Calculated properties

| Compound | Case | Theory | Remark | Result |
|---|---|---|---|---|
| AlN(10-10) with one NH2 adsorbed at each top-layer Al site and one H at each top-layer N site | F atom (bonded to W; one of 6 alike) of intact adsorbed WF6, coverage 1.08 per nm² | PBEsol ΔSCF on r2SCAN+rVV10 geometries | its lab check passed, but had no case like this; at best metastable, as a reacted form is lower; a bond of the surface opens | F 1s binding energy (referenced to the vacuum level of the adsorbate-free surface, calibrated to one measured line) 688.37 eV |
| SiO2 on polar-face GaN | added F atom (bonded to 1 Ga at 1.77 Å; 1.0 Å into the amorphous SiO2 from the interface at the Ga face (0001) of GaN) at an O vacancy with added 2 F (charge 0; 0.9 Å into the amorphous SiO2 from the interface at the Ga face (0001) of GaN) in a stack | PBEsol ΔSCF on HSE06 geometries | atoms' shifts narrowly missed their lab check; one small model of the interface | F 1s core-level energy below the GaN valence band maximum, with one-point calibration to experiment 682.45 eV |
| fluorinated ZnO(10-10) surface of wurtzite, 11.9 F per nm² | surface F atom (bonded to 3 Zn; 1.3 Å below the adsorbate-free surface's top heavy atom) beside reacted MoF6 (split into F5MoO (with O from the slab, on Zn) and F (on Zn)), coverage 0.75 per nm² | PBEsol ΔSCF on r2SCAN+rVV10 geometries | its lab check passed, but had no case like this; the surface is metastable, as it has a lower form; other products may be lower | F 1s binding energy (referenced to the vacuum level of the adsorbate-free surface, calibrated to one measured line) 691.23 eV |
| HfO2(001) (monoclinic, clean surface) | F atom (in C4F4; bonded to C; F-C 1.34 Å; one of 2 alike) of reacted hexafluorobutadiene (split into C4F4 (on Hf and O) and 2 × F (on Hf)), coverage 0.95 per nm² | r2SCAN ΔSCF on r2SCAN+rVV10 geometries | its lab check passed, but had no case like this; the surface is metastable, as it has a lower form; other products may be lower | F 1s binding energy (referenced to the vacuum level of the adsorbate-free surface, calibrated to one measured line) 692.67 eV |
| hydroxylated m-ZrO2(-111) at a bridging OH coverage of 4.5 nm⁻² | F atom (bonded to Cl; accepting an H bond from O) of intact adsorbed ClF3, coverage 0.75 per nm² | PBEsol ΔSCF on r2SCAN+rVV10 geometries | its lab check passed, but had no case like this; at best metastable, as a reacted form is lower; less sure, as electrons probably drifted into a level that the hole pulls down | F 1s binding energy (referenced to the vacuum level of the adsorbate-free surface, calibrated to one measured line) 689.84 eV |
| OH/H-terminated Si0.5Ge0.5(100) (OH on Si and H on Ge of each dimer, alternating sides along the row) | F atom (in F4S, which has no bond to the surface; bonded to S; one of 2 alike) of reacted SF6 (split into F4S (with no bond to the surface) and 2 × F (on Si)), coverage 0.82 per nm² | HSE06 ΔSCF on r2SCAN+rVV10 geometries | its lab check passed, but had no case like this; one random arrangement of the alloy; other products may be lower; less sure, as electrons probably drifted into a level that the hole pulls down | F 1s binding energy (referenced to the vacuum level of the adsorbate-free surface, calibrated to one measured line) 692.86 eV |
| TiN(111) with NH adsorbed at 100% of the lattice positions that the next N atoms would occupy | F atom (bonded to C; one of 6 alike) of intact adsorbed hexafluoroacetylacetone (enol), coverage 1.08 per nm² | r2SCAN ΔSCF on r2SCAN+rVV10 geometries | its lab check passed, but had no case like this; an idealized termination; a bond of the surface opens | F 1s binding energy (referenced to the Fermi level, calibrated to one measured line) 688.21 eV |